First-principles data

Q: What does AM05 give for the (100) surface of Ga2SbS4 (space group I4/m) (10.8 Å film) (remark: doubtful: it includes the strain energy of another functional's geometry)?
A: The specific surface energy is 0.19 J/m^2.

Task: estimate the PET-OMat-S (machine-learned potential) result for Ta substituting for Nb in a sheet of HfNb2Se6 (1 in 6) (remark: doubtful: the cells may differ in a second way, such as a distortion that only some of them made, so their differences needn't come from the stated change).
Answer: energy of substitution -0.09 eV